Crystal, Space group, System, Method, Remark, Zr-91 spin-dipolar hyperfine constant A_dip (A∥ = A_iso + 2A_dip) [MHz]
monoclinic zirconia, -, "Sr-on-Zr substitution (SrZr), charge -1, spin 1/2, about C1 symmetry, nucleus: Zr with 7 O at 1.98 to 2.34 Å, 2.11 Å from the atom with the most spin", r2SCAN on HSE06 geometries, this charge is never the stable one; the isotropic part lacks core polarization; in a test radical the isotropic part was over 25% off the all-electron value, -1.11
HZO, Pc, "S-on-O substitution (SO), polar orthorhombic phase, Hf and Zr in alternate (001) planes, charge -1, spin 1/2, on the O site with 1 Hf and 2 Zr at a mean 2.11 Å, about C1 symmetry, nucleus: Zr with 7 O at 2.01 to 2.34 Å, 3.83 Å from the atom with the most spin", DD-PBE0 on HSE06 geometries, "hardly checked against measurements for such a metal; the orbital term is left out, and may be large; the isotropic part lacks core polarization", 0.80